First-principles data

formula	symmetry	theory	result
Al4GeO8	C2/m	Boltzmann equation in r²SCAN	wave-like tunneling fraction of the lattice thermal conductivity at room temperature from the Boltzmann transport equation with r2SCAN 1.81 %; r2SCAN Boltzmann-transport lattice thermal conductivity anisotropy (highest/lowest direction) at room temperature 2.54; smallest eigenvalue of the κL tensor at room temperature (r2SCAN-BTE) 16.27 W m-1 K-1; r2SCAN BTE mode-averaged phonon linewidth normalized by frequency at room temperature 0.83 %; r2SCAN BTE lattice thermal conductivity at room temperature, averaged over x, y and z 26.93 W m-1 K-1; r2SCAN orientationally averaged lattice thermal conductivity κ_lat for 20 nm grains at room temperature 9.46 W m-1 K-1
Co4FeGa	P3m1, #156	r²SCAN	width of the spectral range with hyperbolic behavior 0.00 eV; chroma C* 8; CIELAB lightness 80.4; redness (a*) -6; CIE 1976 colour parameter b* 5; lowest plasma energy ħω_p over all polarisations 5.77 eV